With DFT-HSE06, we obtain for N on O's site with added H near the interface of amorphous Al2O3 on β-Ga2O3(-201) (1.1 Å inside β-phase Ga2O3 from interface #1) (remark: one site in one model; the passivant doesn't stay bonded at the defect; includes a wider rearrangement of the stack; this method missed its lab check) an E(+2/0) − E_V(β-Ga2O3) of 1.64 eV.

With HISS, we obtain for a vacant oxygen site near the boundary between amorphous SiO2 and the (-201) face of β-phase Ga2O3 (6.1 Å into the β-Ga2O3 layer from interface 1, site with 4 gallium neighbours) (remark: one site in one model; a metastable level in HSE06; the same calculation in HSE06 missed its lab check) an E(+1/0) − E_V(β-Ga2O3) of 3.39 eV.